compound & symmetry & system & functional & ⟨d(C–O)⟩ over 2 O neighbors of the defect C [Å] & total spin magnetic moment [Bohr magnetons] \\
\hline
HfZrO4 & Pc & C on O's site next to Ta on Hf's site, polar orthorhombic phase, Hf and Zr in alternate (001) planes, charge +3, at a 3-fold site of O, C1 symmetry & r2SCAN meta-GGA & 1.498 & 0 \\